Crystal & Space group & Case & lab value & Functional & Remark & Result \\
\hline
RbIF$_2$ & No. 194 & - & - & DD-r2SCANH+SOC & - & theoretical minimum vertical band gap 5.535 eV \\
Zn2Cd4SeTe5 & P3m1 & -1.5% biaxial strain in the (0001) plane & - & r²SCAN & - & theoretical minimum vertical band gap 0.939 eV \\
TiAl3-type InPd$_3$ & No. 139 & +2.25% uniaxial deformation along [110] & - & LAK & - & electronic DOS in a window of about ±0.2 eV centered on the Fermi energy 0.328 states/eV per atom; average electron speed at the Fermi level 7.917 10⁵ m/s \\
Cu$_2$ScO$_4$ & No. 88 & - & - & PBEsol & - & transverse elastic wave velocity in the polycrystal 3.195 km/s; elastic Debye temperature θ$_D$ 501.1 K \\
B2 titanium aluminide & No. 221 & - & - & HSE06 & - & electronic DOS in a window of about ±0.2 eV centered on the Fermi energy 0.565 states/eV per atom; average electron speed at the Fermi level 5.123 10⁵ m/s \\
RbAlBrCl5 & P1 & - & - & r²SCAN & doubtful & reciprocal of the direction-averaged inverse hole effective mass 6.898 m₀ \\
Ti3C & Cmcm & - & - & PET-OMat-S (machine-learned potential) & - & volume per atom 13.4 A^3/atom \\
InZnAuBa & No. 160 & - & - & PET-OMAD-S (machine-learned potential) & - & Hill shear modulus 15.09 GPa; E$_{Hill}$ 40.71 GPa; C$_{11}$ 83.12 GPa; C$_{12}$ 50.35 GPa; C$_{13}$ 28.56 GPa; C$_{33}$ 49.45 GPa \\
HgZnCd$_3$Se$_4$Te & No. 8 & - & - & r²SCAN & - & average distance from Hg to its 4 nearest neighbors 2.681 Å; average distance from Zn to its 4 nearest neighbors 2.553 Å \\
Pb$_4$Se$_2$STe & No. 8 & - & - & r2SCAN+rVV10+SOC & - & volume per atom 29.3 A^3/atom \\
NbV$_4$ & No. 166 & under an applied pressure of 12 GPa & - & rev-vdW-DF2 & - & electronic DOS in a window of about ±0.2 eV centered on the Fermi energy 1.615 states/eV per atom \\
chalcopyrite CuGaSe2 & I-42d & +1% biaxial strain in the (100) plane & unstrained CuGaSe2 (chalcopyrite, I-42d): band gap 1.7 eV & WC & doubtful: the gap is so narrow that the bands may be crossed or inverted & theoretical minimum vertical band gap 0.032 eV \\
MoNbS$_2$Se$_2$ & No. 187 & - & - & GFN1-xTB (tight binding) & doubtful: it relaxed to a cell whose proportions differ from the given one's by over 8% & volume per atom 17.6 A^3/atom \\
ZnHg$_3$Se$_2$STe & No. 8 & - & - & r²SCAN & - & formation energy from the elements -0.35 eV per atom \\
CoIrMnGe & No. 216 & - & - & PET-OMat-S (machine-learned potential) & without LO-TO splitting & top zone-centre optical mode 242 cm⁻¹ \\
RuWVC & No. 187 & - & - & OFR2 & - & theoretical energy gap 0.00 eV \\
Al$_3$In$_2$P$_2$Sb$_3$ & No. 160 & under an applied pressure of 0.5 GPa & - & mBEEF & - & volume per atom 27.5 A^3/atom \\
Re4S4TeSe3 & R3m & - & - & MACE-MPA-0 (machine-learned potential) & - & transverse elastic wave velocity in the polycrystal 2.366 km/s; elastic Debye temperature θ$_D$ 289.6 K \\
Ru$_2$MoZr$_3$ & No. 123 & - & - & HSE06 & without LO-TO splitting & top zone-centre optical mode 278 cm⁻¹ \\
ZnCoZrSc & No. 99 & - & - & HSE06 & - & compression modulus 97 GPa \\
CoPt3Al4 & R3 & - & - & PBEsol+SOC & - & electronic DOS in a window of about ±0.4 eV centered on the Fermi energy 0.539 states/eV per atom \\
NiAgHf$_2$ & No. 38 & - & - & MS0 & doubtful: it includes the strain energy of another functional's geometry & formation energy from the elements -0.16 eV per atom \\
Zn$_3$Hg$_2$SSe$_4$ & No. 160 & - & - & PBEsol & - & wavenumber of the lowest-lying optical phonon at the Brillouin zone centre (negative if imaginary) 20.77 cm⁻¹; directionally averaged lattice thermal conductivity κ$_L$ at 300 K 1.993 W/(m·K); lattice contribution to the thermal conductivity normal to the c axis at 300 K 2.536 W/(m·K); κ$_l$,avg (300 K, no isotope scattering) 2.027 W/(m·K) \\
TiTaMnNi & F-43m & - & - & r²SCAN & - & theoretical energy gap 0.00 eV \\